Computed values

At the scalar-relativistic ωB97M-V level, an isolated pair of neutral N and Ca atoms (lowest electronic state found, classical scattering by the repulsive part of the potential, by centre-of-mass energy) (remark: not checked against measurements) shows a momentum-transfer cross section (at 100 eV) of 2.01 Å².